[r²SCAN] SrWMnP2 in I-4m2: ⟨ε_2^inter⟩ (800–2500 nm) = 19
[r²SCAN] CoP in Pnma: ⟨ε_2^inter⟩ (800–2500 nm) = 14
[r2SCAN+rVV10] monoclinic Ba2InBiSb in P21/m, monoclinic: ⟨ε_2^inter⟩ (800–2500 nm) = 5.4
[r²SCAN] tetragonal Pd3Zn in I4/mmm, tetragonal: ⟨ε_2^inter⟩ (800–2500 nm) = 50
[r²SCAN] ZrIr2Zn in P4/mmm: ⟨ε_2^inter⟩ (800–2500 nm) = 25
[r²SCAN] orthorhombic Zr3Pd4P4 in Immm, orthorhombic: ⟨ε_2^inter⟩ (800–2500 nm) = 34
[r²SCAN] tetragonal TiV5W4 in P4/mmm, tetragonal: ⟨ε_2^inter⟩ (800–2500 nm) = 48
[r²SCAN] Y4Pd2InGe4 in C2/m: ⟨ε_2^inter⟩ (800–2500 nm) = 23